First-principles data

According to PBEsol, In2GaP2As (space group #8) has a formation enthalpy of -0.24 eV/atom.
According to v2-sregTM, Ta3Pd2 (space group #139) ((100) in-plane biaxial strain of +3%) has an average DOS within approximately ±0.2 eV of the Fermi level of 0.717 states/eV per atom.
At the r2SCAN level, Sr4Ir4Ga2SiGe (space group #107) (under uniaxial strain of +2.4% in the [100] direction) shows a volume per atom of 23.5 Å^3/atom.
At the r2SCAN+D3(BJ) level, RuO4 (space group #15) (pressure: 3 GPa) shows a theoretical energy gap of 2.39 eV.
At the PBEsol+SOC level, YP (space group #225) shows an average DOS within approximately ±0.2 eV of the Fermi level of 0.116 states/eV per atom.
At the r2SCAN+D3(BJ) level, CdClI (space group #11) (under uniaxial strain of +2.4% in the [001] direction) shows a theoretical energy gap of 2.80 eV.
According to HSE06, Na2Al2As3 (space group #14) ((010) in-plane biaxial strain of -1.2%) has a maximum distance from Al to its first-shell neighbors of 2.568 Å and a strain perpendicular to the (010) plane of 0.582 %.
At the SevenNet-0 (machine-learned potential) level, TiNiCu4Al2 (space group #47) (remark: doubtful: it relaxed to a cell whose proportions differ from the given one's by over 8%) shows a polycrystalline shear modulus in the Voigt-Reuss-Hill approximation of 35.26 GPa, an E_VRH of 97.34 GPa, a polycrystalline Poisson's ratio ν (Hill average) of 0.380, a polycrystalline longitudinal sound velocity of 5.215 km/s, a transverse elastic wave velocity in the polycrystal of 2.293 km/s and an elastic-constant Debye temperature TD of 329.2 K.
At the vdW-DF3-opt1 level, PdPbI6 (space group #166) shows a theoretical energy gap of 0.00 eV.
According to HSE06+D3, PbRuO3 (space group #11) (pressure: 4 GPa) (remark: doubtful) has a CBM effective mass of 1.15 m₀.
According to r2SCAN+rVV10, GeAt2 (space group #186) has a volume per atom of 38.0 Å^3/atom.
According to r2SCAN, SrCu3InTe4 (space group #40) has a directionally averaged hole effective mass (harmonic mean) of 0.247 m₀.
At the MACE-MPA-0 (machine-learned potential) level, Al5P2Bi3 (space group #44) (remark: without LO-TO splitting) shows an ω_max(Γ) of 371 cm^-1.
According to SevenNet-l3i5 (machine-learned potential), MgSb2 (space group #64) has a polycrystalline shear modulus in the Voigt-Reuss-Hill approximation of 15.00 GPa, an E_VRH of 40.11 GPa, a polycrystalline Poisson's ratio ν (Hill average) of 0.337, a polycrystalline longitudinal sound velocity of 3.444 km/s, a transverse elastic wave velocity in the polycrystal of 1.707 km/s and an elastic-constant Debye temperature TD of 186.1 K.
According to PBEsol, Ba2ScFeO6 (space group P4/mmm) (P4/mmm order with 67% unlike pairs) (remark: doubtful) has an average DOS within approximately ±0.4 eV of the Fermi level of 0.411 states/eV per atom and a spin polarization around the Fermi energy of -8.12 %.
At the PET-OMat-S (machine-learned potential) level, Pt3Pd2Cu (space group #164) (pressure: 3 GPa) shows a volume per atom of 14.7 Å^3/atom.